Computed values

- HfN4Sc4(10-11) (space group R-3m), 8.2 Å slab: HSE (remark: doubtful: it includes the strain energy of another functional's geometry) surface energy γ 2.32 J/m^2
- OsRuTe4(110) (space group P2/m), 6.4 Å slab: PET-OMAD-S (machine-learned potential) surface energy γ 0.66 J/m^2
- Al3Ga7(100) (space group C2/m), 14.8 Å slab: GGA-PBEsol surface energy γ 0.81 J/m^2
- chrome carbide(0001) (space group R-3c), 9.1 Å slab: LDA surface energy γ 3.53 J/m^2
- La2Pd2Sn(100) (space group P4/mbm), 7.8 Å slab: HSE (remark: doubtful: it includes the strain energy of another functional's geometry) surface energy γ 1.09 J/m^2
- CoGeNi(10-10) (space group P-62m), 5.7 Å slab: GGA-PBEsol surface energy γ 2.06 J/m^2
- Sc2FeSi2 (space group C2/m), (010) surface, 5.9 Å film: r²SCAN surface energy γ 1.96 J/m^2
- indium(11-20) (space group P63/m), 8.8 Å slab: HSE (remark: doubtful: it includes the strain energy of another functional's geometry) surface energy γ 0.29 J/m^2; vs expt.: In (I4/mmm): mean surface energy 0.63 J/m² (generally measured just below the melting point)
- PdTe (space group R3m), (11-20) surface, 11.0 Å film: GGA-PBEsol surface energy γ 0.56 J/m^2
- ScZnSn (space group Pnma), (010) surface, 8.6 Å film: HSEsol (remark: doubtful: it includes the strain energy of another functional's geometry) surface energy γ 1.21 J/m^2
- Ba2Mn3As2O2 (space group I4/mmm), (100) surface, 5.9 Å film: GGA-PBEsol (remark: not the ground state) surface energy γ 1.05 J/m^2
- VPd5Au2 (space group I4/mmm), (100) surface, 5.9 Å film: GGA-PBEsol surface energy γ 1.84 J/m^2
- C2NiPu(010) (space group Amm2), 4.5 Å slab: HSE (remark: doubtful: it includes the strain energy of another functional's geometry) surface energy γ 1.92 J/m^2
- Mo2NiW3(010) (space group Amm2), 9.7 Å slab: HSE (remark: doubtful: it includes the strain energy of another functional's geometry) surface energy γ 3.41 J/m^2
- As2BaHf(11-20) (space group R-3m), 10.0 Å slab: HSE (remark: doubtful: it includes the strain energy of another functional's geometry) surface energy γ 0.83 J/m^2
- CTi4(10-11) (space group R-3m), 7.7 Å slab: r²SCAN surface energy γ 2.26 J/m^2